Computed values

| crystal | symmetry | theory | result | measured |
|---|---|---|---|---|
| Ir₂Si | #139 | r2SCAN meta-GGA | mass density 17.00 g cm⁻³; decomposition energy (negative if stable) 183 meV per atom; cohesive energy of the solid 6.69 eV per atom; total density of states (TDOS) at E_F 0.51 per eV per atom | Ir2Si (Pnma): density 17.066 g/cm³ (X-ray) |
| Tl₂Cu₃FeSe₄ | #132 | r2SCAN+rVV10 | mass density 7.60 g cm⁻³; decomposition energy (negative if stable) -29 meV per atom; cohesive energy of the solid 3.65 eV per atom | Tl2Cu3FeSe4 (bukovite, I4/mmm): density 7.4 g/cm³ (calculated from X-ray cell) |
| Mn₂CrI₇ | #166 | r2SCAN+rVV10 | mass density 4.82 g cm⁻³; cohesive energy of the solid 2.65 eV per atom; total density of states (TDOS) at E_F 0.138 per eV per atom | - |
| HfNiAl | #189 | r2SCAN meta-GGA | mass density 9.48 g cm⁻³; decomposition energy (negative if stable) -66 meV per atom; cohesive energy of the solid 5.54 eV per atom; total density of states (TDOS) at E_F 0.30 per eV per atom | - |
| lithium monosilicide | #88 | r2SCAN meta-GGA | mass density 1.87 g cm⁻³; decomposition energy (negative if stable) -1 meV per atom; cohesive energy of the solid 3.33 eV per atom; total density of states (TDOS) at E_F 0.01 per eV per atom | density 1.852 g/cm³ |
| Cs₂PaUO₆ | #225 | r2SCAN+U | mass density 8.05 g cm⁻³; decomposition energy (negative if stable) 0 meV per atom | - |
| Y₃GaO₆ | #36 | r2SCAN meta-GGA | mass density 5.42 g cm⁻³; decomposition energy (negative if stable) 1 meV per atom; cohesive energy of the solid 6.67 eV per atom | - |
| La₂(CN₂)₃ | #167 | r2SCAN+rVV10 | mass density 3.13 g cm⁻³; cohesive energy of the solid 6.37 eV per atom | - |